DFT results

Within LAK with a full core hole on r²SCAN geometries, an O atom (neighbours Ga at 1.90 Å (which has 4 O), Ga at 2.00 Å (5 O), In at 2.11 Å (5 O), Zn at 2.25 Å (5 O)) in amorphous InGaZnO4 (defect-free, quenched sample 3, 1 eV broadening, energy scale calibrated to ZnO's measured peak) (remark: such values missed their lab check; a learned potential made the glass) is found to have an onset of the O K-edge absorption (where the cross-section reaches 0.25 Mb) of 532.49 eV, a centroid of the O K-edge absorption (over 528 to 548 eV) of 538.55 eV, a peak energy of the O K-edge absorption (1st of 2 peaks) of 534.2 eV and a peak energy of the O K-edge absorption (2nd of 2 peaks) of 537.7 eV.